First-principles data

formula, symmetry, case, method, remark, surface energy relative to the bulk and H2 molecules [J/m²]
diamond-cubic Ge, Fd-3m, "(110) surface, 18.3 Å film, hydrogen-capped", PET-MAD-S 1.6 (machine-learned potential), -, 0.448
zinc-blende SiGe(110), F4̄3m, "4.0 Å film, hydrogen-capped", PBEsol, doubtful: it includes the strain energy of another functional's geometry, 0.259
β-SiC(110), -, "7.7 Å film, hydrogen-capped", PBE, -, -0.113
Si-III(110), -, "7.0 Å film, hydrogen-capped", WC, doubtful: it includes the strain energy of another functional's geometry, 0.159
C(111), Fd3̄m, "12.4 Å film, hydrogen-capped", r2SCAN, -, -0.953
GeSi₂(112̄0), P3m1, "5.8 Å film, hydrogen-capped", SevenNet-l3i5 (machine-learned potential), -, 0.229
SnGeSi₄(010), Imm2, "4.0 Å film, hydrogen-capped", PBEsol, -, 0.224
Sn2GeSi, R3m, "(11-20) surface, 8.6 Å film, hydrogen-capped", RPBE, -, 0.234
SnSi₂Ge₃(100), I4̄m2, "4.0 Å film, hydrogen-capped", RPBE, doubtful: it includes the strain energy of another functional's geometry, 0.145
Si₃GeSn₂(100), Imm2, "8.2 Å film, hydrogen-capped", PBE, doubtful: it includes the strain energy of another functional's geometry, 0.064
SnSi₃(100), Pmn2₁, "4.0 Å film, hydrogen-capped", r2SCAN, -, 0.181
Ge₃Si(112̄0), P3m1, "7.9 Å film, hydrogen-capped", PW91, doubtful: it includes the strain energy of another functional's geometry, 0.284
GeSi₅(010), Imm2, "11.6 Å film, hydrogen-capped", PBEsol, -, 0.180
SnGe, R-3m, "(0001) surface, 14.1 Å film, hydrogen-capped", PBEsol, -, 0.423
gray tin (Sn), -, "(110) facet, 14.1 Å film, hydrogen-capped", WC, -, 0.397
Sn₂SiGe₃(112̄0), P3m1, "8.4 Å film, hydrogen-capped", PBEsol, -, 0.281